Computed values

Compound & Symmetry & Case & Theory & Remark & Electron effective mass m* [m0] \\
\hline
C10H14MgN4O8 & P-1 & at 1 GPa & OFR2 & doubtful & 2.29 \\